{"compound": "2H-BaMnO3", "space_group": "P63/mmc", "method": "PBEsol+U", "magnetic moment per atom [Bohr magnetons per atom]": 0.60}
{"compound": "tetragonal NiS", "space_group": "P4₂/mmc, No. 131", "system": "cell parameters taken from PtS", "method": "DFT-PBEsol", "magnetic moment per atom [Bohr magnetons per atom]": 0.00}
{"compound": "orthorhombic Fe₅Ni", "space_group": "Cmmm, No. 65", "system": "+2.25% [100]/[010] shear strain", "method": "DFT-PBE", "magnetic moment per atom [Bohr magnetons per atom]": 2.25}
{"compound": "tetragonal CrO", "space_group": "P4₂/mmc, No. 131", "system": "+1.6% (001) biaxial strain", "method": "LDA+U", "magnetic moment per atom [Bohr magnetons per atom]": 0.00}
{"compound": "hexagonal Fe₁₁Ni", "space_group": "P6̄m2, No. 187", "method": "DFT-PBEsol", "magnetic moment per atom [Bohr magnetons per atom]": 0.13}
{"compound": "cubic BeCo", "space_group": "Pm3̄m, No. 221", "method": "DFT-r2SCAN", "magnetic moment per atom [Bohr magnetons per atom]": 0.24}
{"compound": "tetragonal FeRh₂Pd", "space_group": "P4mm, No. 99", "method": "DFT-PBE", "magnetic moment per atom [Bohr magnetons per atom]": 0.73}
{"compound": "rhombohedral MnFe₂PtNi₁₂", "space_group": "R3̄m, No. 166", "method": "DFT-PBE", "magnetic moment per atom [Bohr magnetons per atom]": 1.01}
{"compound": "tetragonal La2CoO4", "space_group": "I4/mmm", "method": "vdW-DF2", "magnetic moment per atom [Bohr magnetons per atom]": 0.23}
{"compound": "tetragonal FePt₂Au", "space_group": "P4/mmm, No. 123", "method": "WC", "remark": "not the ground state", "magnetic moment per atom [Bohr magnetons per atom]": 0.99}
{"compound": "MnIr3", "space_group": "Cmcm", "system": "-2% biaxial strain in the (001) plane", "method": "DFT-PBEsol", "magnetic moment per atom [Bohr magnetons per atom]": 0.00}
{"compound": "Mn2SnO4", "space_group": "Imma", "method": "PBE+U", "magnetic moment per atom [Bohr magnetons per atom]": 0.00, "observed": "Mn2SnO4 (inverse spinel, Fd-3m): saturation moment per atom 0.0529 μB (low temperature, canted spins)"}